Simulation summary

| Crystal | Space group | Case | Theory | Remark | Surface energy γ [J/m^2] |
|---|---|---|---|---|---|
| CrTiZrN3 | I4mm | (110) surface, 6.5 Å film | HSE06 hybrid DFT | doubtful: it includes the strain energy of another functional's geometry | 0.96 |
| ScAuSi | P-6m2 | (11-20) surface, 4.2 Å film | HSE06 hybrid DFT | doubtful: it includes the strain energy of another functional's geometry | 1.56 |
| RhCu4Zn5 | P4/mmm | (101) surface, 11.6 Å film | HSEsol | doubtful: it includes the strain energy of another functional's geometry | 1.79 |
| (11-20)-oriented La2YSc surface | R3m, No. 160 | 3.5 Å thin film | HSE06 hybrid DFT | doubtful: it includes the strain energy of another functional's geometry | 0.96 |
| (110)-oriented CoNiSi surface | Pnma, No. 62 | 8.8 Å thin film | HSE03 | doubtful: it includes the strain energy of another functional's geometry | 0.68 |
| (110)-oriented MoMn2Al surface | Fm-3m, No. 225 | 8.2 Å thin film | PET-OMat-S (machine-learned potential) | - | 2.28 |
| (001)-oriented rocksalt PbPo surface | - | 6.6 Å thin film | r2SCAN meta-GGA | - | 0.14 |
| (10-10)-oriented Y2PdAs2 surface | P63mc, No. 186 | 14.7 Å thin film | r2SCAN meta-GGA | - | 1.55 |
| (110)-oriented TaMo8 surface | I4/mmm, No. 139 | 6.7 Å thin film | r2SCAN+SOC | doubtful: it includes the strain energy of another functional's geometry | 3.14 |
| (10-10)-oriented Y3Au2Ag3 surface | P-62m, No. 189 | 19.1 Å thin film | r2SCAN meta-GGA | - | 1.39 |
| CaIrFeGe2 | I-4m2 | (100) surface, 4.1 Å film | HSE06 hybrid DFT | doubtful: it includes the strain energy of another functional's geometry | 1.02 |
| D019 WIr3 | P63/mmc | (0001) surface, 4.4 Å film | r2SCAN meta-GGA | - | 2.68 |